Simulation summary

Compound & Space group & Case & Theory & Remark & Principal ⁵⁷Fe hyperfine value (smallest in size) [MHz] & Principal ⁵⁷Fe hyperfine value (middle in size) [MHz] & Principal ⁵⁷Fe hyperfine value (largest in size) [MHz] & Core-polarization part of the isotropic ⁵⁷Fe hyperfine coupling [MHz] \\
\hline
wurtzite GaN & P63mc & Fe on Ga's site next to Sc on Ga's site, charge 0, spin 5/2, about C1 symmetry, nucleus: Fe with 4 N at 1.94 to 1.97 Å, part of the defect and with the most spin & DFT-HSE06 & transition-metal guests' couplings missed their lab check; the orbital term is left out, and may be large & -15.1 & -15.3 & -15.5 & -27.2 \\